DFT results

interstitial oxygen near the interfaces of SiO2 on the polar basal faces of 4H-SiC, depth 0.6 Å in the amorphous SiO2 from interface 2 with the C-face (000-1) 4H-SiC, bonds to 2 Si when charged 0, to 2 Si when charged -2 / HSE (remark: one site in one model; includes a wider rearrangement of the stack; its rebonding leaves an atom further out short of a bond; the defect moves or rebonds away from this site; not converged with the cell's size; this method missed its lab check) / effective correlation energy U for defect charge q = -1: -0.54 eV
interstitial copper close to the interface of SiO2 with the (001) face of silicon (model 2), 2.7 Å into the Si from interface 1, bonded to 1 O + 6 Si at charge +1, bonded to 1 O + 1 Si at charge -1 / r²SCAN (remark: one site in one model; includes a wider rearrangement of the stack; its depth differs with its charge) / effective correlation energy U for defect charge q = 0: -0.41 eV